1. Ca2Bi2O7 (calcium bismuth oxide) (space group Pnma), (110) face: r²SCAN ionization potential 6.78 eV
2. TaBO4 (space group I4_1/a), (114) face: r²SCAN ionization potential 8.96 eV